DFT results

Ge1 Hg2 Te4 in No. 82 / SevenNet-l3i5 (machine-learned potential) / volume 34.4 Å^3/atom
O5 S1 Ti3 in No. 157 / rVV10 / volume 14.2 Å^3/atom
CdIn2GeSbAs3 in Cm / DFT-PBEsol / volume 28.0 Å^3/atom
F6 Ga1 V1 in No. 148, +2.25% biaxial strain in the (0001) plane / DFT-PBEsol / volume 12.6 Å^3/atom